CsCl-type RuAl Σ3 (111)[1-10] symmetric tilt boundary with interstitial N, 1.62 solute atoms/nm² by RPBE (remark: not checked against measurements; the solute's site lies off the boundary plane) => segregation energy from the same sort of site in bulk RuAl (negative if bound) at the most stable site 0.16 eV